{"compound": "BaNi2P4", "space_group": "Cccm", "method": "DFT-r2SCAN", "formation energy [eV/atom]": -0.73}
{"compound": "Li2ZnSe2", "space_group": "Pmm2", "system": "(001) surface plane", "method": "r2SCAN+rVV10", "surface energy [J/m2]": 0.52}